Computed values

## GaAlAs2 (P-4m2) with Zn on 6.25% of the Ga sites (6.8×10²⁰ cm⁻³), ordered alloy, periodic array of neutral dopants, at the undoped r2SCAN lattice, site symmetry -42m
r2SCAN meta-GGA results
remark: not checked against measurements
average bond length around Zn: 2.447 Å
Zn offset from the regular lattice position: 0.00 Å
average first-shell distance around the replaced atom in the undoped lattice: 2.460 Å